B2 RuAl [Pm-3m], +0.75% biaxial strain in the (110) plane by DFT (LDA) (remark: without LO-TO splitting) → highest phonon wavenumber at q = 0 (without LO–TO splitting) 329 cm^-1
Cd2Gd2NiPtGe4 [C222] by DFT-HSE06 → mean atomic volume 19 Å³/atom